Simulation summary

Formula  Space group  Case  Theory  Remark  Result
orthorhombic Fe2Mg3O7  Cmc21, No. 36  at 600 kelvin  r²SCAN+U  -  frequency at 50% cumulative lattice thermal conductivity 79 cm⁻¹; frequency at 90% cumulative lattice thermal conductivity 355 cm⁻¹
cubic Cr2ZnSe2S2  F-43m, No. 216  -  r2SCAN  -  formation energy per atom -1.0 eV atom⁻¹
monoclinic AgPS3  C2/m, No. 12  inner-shell 2p3/2 electrons of S atoms  HSE06  -  binding energy with respect to the top of the valence band 161.11 eV
tetragonal NiAc2O4  I4/mmm, No. 139  at 300 kelvin  r²SCAN+U  -  cubic-to-harmonic force ratio in percent at classical thermal displacements 14; % of heat-carrying phonon scattering from 4ph processes 19; percentage of lattice thermal conductivity from wave-like tunnelling 13
hexagonal TlMgY  P-62m, No. 189  CB electrons  r²SCAN with spin–orbit coupling  The undoped crystal's own electrons and holes change the coefficient by 10 μV/K or more up to 10²⁰ per cm³ at 300 K, up to 10²¹ at 600 K and up to 10²¹ at 900 K, and the second set's often at heavier doping and lower temperature too. Those values hang on the overlap, and on giving electrons and holes the same relaxation time. r2SCAN can close a real gap. HSE06 gives these bands no gap  thermopower S with 1e+18 carriers/cm³ at 900 K -27 μV K⁻¹; thermopower S with 1e+19 carriers/cm³ at 900 K -27 μV K⁻¹; thermopower S with 1e+20 carriers/cm³ at 900 K -36 μV K⁻¹; thermopower S with 1e+21 carriers/cm³ at 900 K -71 μV K⁻¹
hexagonal Cu4Hf3Si2  P-62m, No. 189  -  r2SCAN  -  √⟨u_c²⟩ of Hf at 298 K 0.064 Å; rms thermal displacement of Hf atoms normal to the c axis at 298 K 0.064 Å; √⟨u_c²⟩ of Cu at 298 K 0.077 Å; rms thermal displacement of Cu atoms normal to the c axis at 298 K 0.073 Å; √⟨u_c²⟩ of Si at 298 K 0.061 Å; rms thermal displacement of Si atoms normal to the c axis at 298 K 0.067 Å
triclinic Ag2BaGeSe3S  P1, No. 1  CB electrons  HSE06 with spin–orbit coupling  -  maximum power factor divided by relaxation time at 300 K with a Seebeck coefficient magnitude of at least 100 μV/K 4.7 ×10¹⁰ W/(m K² s); maximum power factor divided by relaxation time at 600 K with a Seebeck coefficient magnitude of at least 100 μV/K 13 ×10¹⁰ W/(m K² s); maximum power factor divided by relaxation time at 900 K with a Seebeck coefficient magnitude of at least 100 μV/K 25 ×10¹⁰ W/(m K² s)
monoclinic VCaF5  C2/c, No. 15  -  r²SCAN+U  -  relative change in cell parameter a (%) for a relative volume change of 1% 0.27; relative change in lattice constant b (%) for a volume expansion of 1% 0.36; per cent change in c-axis length for a unit-cell volume change of 1 per cent 0.35
orthorhombic Ba2GeS3F2  Pnma, No. 62  at 600 kelvin  r2SCAN  -  median phonon mean free path for heat conduction 22 nm; median phonon group velocity (heat-carrying modes) 2.2 km/s; τ_median of heat-conducting phonons 7.3 ps
tetragonal ordered GaSb0.75As0.25  I-42m, No. 121  -  r²SCAN with spin–orbit coupling  The undoped crystal's own electrons and holes change the coefficient by 10 μV/K or more up to 10¹⁸ per cm³ at 600 K and up to 10¹⁹ at 900 K, and the second set's often at heavier doping and lower temperature too. Those values, of which some even have their sign reversed, hang on the gap, and on giving electrons and holes the same relaxation time. r2SCAN usually makes a gap too narrow. HSE06 gives these bands a gap of 0.73 eV  Seebeck coefficient S of the undoped material at 300 K -417 μV K⁻¹; Seebeck coefficient S of the undoped material at 600 K -207 μV K⁻¹; Seebeck coefficient S of the undoped material at 900 K -151 μV K⁻¹
rhombohedral Nd2(C3H2O6)3·6H2O  R32, No. 155  -  r²SCAN and r²SCAN+rVV10  -  n (E ⊥ c) 1.550; n (E ∥ c) 1.518
garnet-type Rh2Ca3Ge3O12  -  -  r2SCAN  -  maximum phonon wavenumber 798 cm⁻¹; mean vibrational frequency 385 cm⁻¹; θ_D (from mean phonon frequency) 739 K; maximum phonon gap 80 cm⁻¹; zero-point vibrational energy 71.7 meV atom⁻¹; heat capacity per unit mass at constant volume and 298 K 0.502 J/(g K)
monoclinic MgBiO3  P21/c, No. 14  valence-band holes  HSE06 with spin–orbit coupling  -  thermopower S with 1e+18 carriers/cm³ at 600 K 732 μV K⁻¹; thermopower S with 1e+19 carriers/cm³ at 600 K 534 μV K⁻¹; thermopower S with 1e+20 carriers/cm³ at 600 K 336 μV K⁻¹; thermopower S with 1e+21 carriers/cm³ at 600 K 146 μV K⁻¹
monoclinic SnAgLaSe3  P21/m, No. 11  at 300 kelvin  r²SCAN+rVV10  -  lattice thermal conductivity along the a axis 0.67 W/(m·K); lattice thermal conductivity along the b axis 1.0 W/(m·K); κ_L along c 0.78 W/(m·K)
monoclinic W3Ca2O8  Cm, No. 8  -  r²SCAN+U  -  spontaneous electric polarisation (P_s) 48.8 μC/cm²; upper bound on the polarization switching barrier 70.6 meV atom⁻¹; upper bound to the double-well depth of the polar distortion 70.6 meV atom⁻¹; energy difference ΔE (non-polar reference minus polar structure) 70.6 meV atom⁻¹
CdZn4Te5  P3m1  -  r²SCAN+rVV10  without LO-TO splitting  ω_max(Γ) 203 cm⁻¹
rhombohedral scandium(III) selenide  R-3, No. 148  at 300 kelvin  r2SCAN  -  phonon frequency at 50% of cumulative κ_lat (grain size 100 nm) 61 cm⁻¹; phonon frequency at 90% of cumulative κ_lat (grain size 100 nm) 147 cm⁻¹
trigonal SnTl2As2S6  P-3, No. 147  CB electrons  HSE06 with spin–orbit coupling  -  thermopower S with 1e+18 carriers/cm³ at 900 K -522 μV K⁻¹; thermopower S with 1e+19 carriers/cm³ at 900 K -326 μV K⁻¹; thermopower S with 1e+20 carriers/cm³ at 900 K -157 μV K⁻¹; thermopower S with 1e+21 carriers/cm³ at 900 K -56 μV K⁻¹
AgCuIn2S4  I-4  -  HSE06 with spin–orbit coupling  -  n_i at 900 K 1.8e+16 per cm³
Li2CeN2  P-3m1  at 300 K  r2SCAN  -  cubic-to-harmonic force ratio in percent at classical thermal displacements 14; % of heat-carrying phonon scattering from 4ph processes 8; percentage of lattice thermal conductivity from wave-like tunnelling 5
6H-cadmium iodide  P3m1, No. 156  -  r2SCAN  signs depend on the cell's orientation  SHG coefficient d31 -1.46 pm/V; SHG coefficient d33 -0.93 pm/V; SHG coefficient d22 0.00 pm/V
SrV2O6  C2/c  -  r2SCAN  -  relative change in cell parameter a (%) for a relative volume change of 1% 0.06; relative change in lattice constant b (%) for a volume expansion of 1% 0.62; per cent change in c-axis length for a unit-cell volume change of 1 per cent 0.23
chalcopyrite lithium indium telluride  I-42d, No. 122  at 300 kelvin  r²SCAN+rVV10  -  median phonon mean free path for heat conduction 110 nm; median phonon group velocity (heat-carrying modes) 1.4 km/s; τ_median of heat-conducting phonons 76 ps
CuMnO2  C2/m  -  r²SCAN+U and HSE06  -  ε_inf 5.80; ionic dielectric constant 3.74; refractive index 2.41; Δn 0.505; normal-incidence reflectance below the band gap 0.171; electronic polarisability 6.80 Å³ per formula unit
rhombohedral PtNiBi2O6  R3, No. 146  -  r²SCAN+U and HSE06  -  static dielectric constant κ 33
hexagonal Al3Ni2Nd  P6/mmm, No. 191  -  r2SCAN  -  vibrational free energy at 50 K 38 meV atom⁻¹; vibrational free energy at 100 K 35 meV atom⁻¹; vibrational free energy at 200 K 19 meV atom⁻¹; vibrational free energy at 298 K -6 meV atom⁻¹; vibrational free energy at 600 K -127 meV atom⁻¹; vibrational free energy at 1000 K -345 meV atom⁻¹
trigonal CuNiSb2  P-3m1, No. 164  -  r2SCAN  -  relative increase in electrical resistivity with temperature at 300 K 0.35 % per K; electrical resistivity at 77 K 1.7 μΩ cm; electrical resistivity ρ at 300 K of a 8 nm wire oriented along the most favourable of the three axes 20 μΩ cm; current-weighted electron mean free path at 300 K 14 nm; τ_Drude (300 K) 14 fs; electronic part of the thermal conductivity at 300 K derived from the electrical resistivity via the W–F law 80 W/(m·K)
tetragonal lanthanum oxyiodide  P4/nmm, No. 129  at 600 kelvin  r²SCAN+rVV10  -  phonon frequency at 50% of cumulative κ_lat (grain size 100 nm) 62 cm⁻¹; phonon frequency at 90% of cumulative κ_lat (grain size 100 nm) 339 cm⁻¹
tetragonal AlPd2Zr2Sb  I-42d, No. 122  -  HSE06 with spin–orbit coupling  -  thermoelectric power of the undoped crystal parallel to the a axis at 600 K -306 μV K⁻¹; thermoelectric power of the undoped crystal parallel to the a axis at 900 K -237 μV K⁻¹; undoped thermopower at 600 K with ∇T along c -560 μV K⁻¹; undoped thermopower at 900 K with ∇T along c -414 μV K⁻¹
rhombohedral Al4CdAs4S  R3m, No. 160  at 300 kelvin  r2SCAN  -  phononic part of the thermal conductivity 20 W/(m·K); isotopically pure κ_ph 20 W/(m·K); polycrystalline lattice thermal conductivity (100 nm grain size) 9.4 W/(m·K); lattice thermal diffusivity (D_lat) 13 mm²/s; isochoric heat capacity per unit volume 1.58 MJ/(m³ K); heat-capacity-weighted mean anharmonic linewidth relative to frequency (%) 0.56
beta-tin monosulfide  Cmcm, No. 63  -  HSE06 with spin–orbit coupling  -  undoped conductivity σ divided by scattering time τ at 300 K 3.9e-05 ×10¹⁸ per Ω m s; undoped conductivity σ divided by scattering time τ at 600 K 0.022 ×10¹⁸ per Ω m s; undoped conductivity σ divided by scattering time τ at 900 K 0.24 ×10¹⁸ per Ω m s
BaAl4Sb2O12  I4/m  at 600 K  r2SCAN  -  intragrain lattice thermal conductivity along a for a grain size of 100 nm 2.9 W/(m·K); κ_L ∥ b (within one 100 nm grain) 2.9 W/(m·K); κ_L along c in a single 100 nm grain 4.0 W/(m·K)